Calculated properties

## TlCoBr4 (space group P-1, #2)
r2SCAN+U+rVV10 results
density of states at the Fermi energy: 0.092 per eV per atom